orthorhombic Hg₂ZnS₃ (space group Imm2) was studied in HSE06, with r2SCAN's spin-orbit correction, where its calculated energy gap of the photodiode's absorbing layer equals 1.13 eV.

Al2(CN2)3 (space group R-3c) was studied in r2SCAN+rVV10, where its mass per unit volume equals 2.50 g/cm3, its decomposition energy ΔEd (compound minus competing phases) equals 59 meV atom⁻¹ and its cohesion energy equals 5.97 eV/atom.

Within DFT-r2SCAN, hexagonal Ti₂Ge (space group P6₃/mmc) is found to have a ΔEf of -0.61 eV/atom.

Within r2SCAN+rVV10, rhombohedral Th₂AsTe (space group R-3m) is found to have a shear modulus of 31 GPa and a Young's modulus E of 84 GPa.

Cd2ZnSe2S (space group Cmc21) was studied in Boltzmann equation in r2SCAN, where its ratio of κL in the most conductive direction to that in the least conductive at 300 K (Boltzmann transport, r²SCAN) equals 1.10, its lowest principal lattice thermal conductivity at 300 K from the phonon Boltzmann equation with r2SCAN force constants equals 5.18 W/m-K, its mean phonon Γ/ω (r2SCAN, 300 K) equals 2.0 % and its BTE-calculated mean phonon thermal conductivity κph at 300 K using the r²SCAN functional equals 5.50 W/m-K.

Within AMSET without the carriers' screening of phonons (r2SCAN's bands fitted to HSE06's, with spin-orbit coupling), monoclinic Zn₅In₂Te₈ (space group C2) (temperature: 900, bands: hse06, carriers: electrons, doping: 19) is found to have a polar optical phonon (POP) fraction of intrinsic electron scattering at 900 K of 88 %, an inverse electron lifetime due to polar phonons in the impurity-free crystal at 900 K of 133.7 per ps, an electron conductivity σn at 900 K (10¹⁹ electrons/cm³, AMSET) of 34 S/cm and an n-type Seebeck coefficient S (10¹⁹ cm⁻³, 900 K, AMSET) of -359 uV/K.

Within DD-r2SCANH with spin-orbit coupling, K3AuO (space group Pm-3m) is found to have a DD-r²SCANH Eg(min. direct) − Eg(fundamental) of 0.06 eV.

Within r2SCAN+U, calcium-ferrite-type NaFeSnO₄ (temperature: 300) is found to have a relative weight of four-phonon processes in the scattering of heat-conducting phonons at 300 K (r2SCAN+U Boltzmann transport) of 8.1 % and a phonon mean free path at 50% cumulative lattice thermal conductivity at 300 K (BTE, r2SCAN+U) of 27.2 nm.

tetragonal In₂TeS₂ (space group I4₁md) was studied in DFT-HSE06, where its birefringence at 248 nm from the HSE06 band structure equals 0.209 and its n(248 nm, HSE06) equals 3.08.

Within r2SCAN, harmonic, monoclinic AgCd₅ (space group Cm) is found to have a r2SCAN-calculated lowest optical vibrational frequency at Γ (minus sign for imaginary modes) of 43 cm⁻¹, an ω_max(Γ) (r2SCAN, no LO-TO splitting) of 152 cm⁻¹, a lowest cell-doubling phonon frequency (r2SCAN, negative if imaginary) of 28 cm⁻¹, a most negative vibrational frequency with the r2SCAN meta-GGA (0 if all frequencies are real) of 0 cm⁻¹, a max. phonon freq. (r2SCAN) of 152 cm⁻¹ and a centre of gravity of the r²SCAN vibrational density of states of 83 cm⁻¹.

The (110) surface of orthorhombic CaCu₆In₆ (space group Immm) was studied in DFT-r2SCAN, where its surface energy equals 0.90 J/m².

Within DFT-PBEsol, monoclinic LiCa₃Ga₃ (space group C2/m) is found to have a shear modulus of 18 GPa and a Young's modulus E of 46 GPa.